Computed values

BiSnCu₂ (space group P6̄m2) was studied in PET-OMat-S (machine-learned potential), where its min. optical phonon freq. at Γ (imag. as negative) equals 80.20 cm-1.
Zn₂Be₂S₃Se (space group P3m1) was studied in PBE, where its min. optical phonon freq. at Γ (imag. as negative) equals 51.24 cm-1, its relative permittivity εr (electronic contribution, averaged over directions) equals 5.875, its polarization-averaged long-wavelength refractive index equals 2.424 and its birefringence Δn (ne − no) equals 0.032.